When CsCuAs (C2/m) (-1.5% biaxial strain in the (100) plane) is calculated with HSE12s, the volume is 31 Å³ per atom.

When NiAs-type NbS (P63/mmc) (at 2.5 GPa) is calculated with HSE12s, the density of states within about 0.2 eV of the Fermi level is 0.527 states/eV per atom and the mean Fermi velocity is 6.784 10⁵ m/s.

When CuV (Pm-3m) is calculated with r²SCAN+rVV10, the calculated band gap is 0.0 eV.

We ran SevenNet-l3i5 (machine-learned potential) on CrPt6Tl (P4/mmm) (remark: without LO-TO splitting) and found that its highest zone-center phonon is 223 cm⁻¹.

When Sb6WO12 (R-3) is calculated with LDA, the calculated smallest direct gap is 2.487 eV.

We ran r2SCAN on In6N4PAs (P3m1) (biaxially strained by +1% in the (0001) plane) and found that its mean in-plane stress, positive in tension is 1.549 GPa.

We ran PBEsol on MnFePtNi9 (P4mm) and found that its lattice constant a is 3.537 Å, its lattice constant c is 10.59 Å, its density is 10.45 g/cm³, its mean distance to the nearest neighbour is 2.470 Å, its shortest distance from Ni to its first shell of neighbours is 2.450 Å and its longest distance from Ni to its first shell of neighbours is 2.561 Å.

When Ni2PdAl (P4/mmm) is calculated with PBEsol, the magnetic moment is 0.2 μB per atom.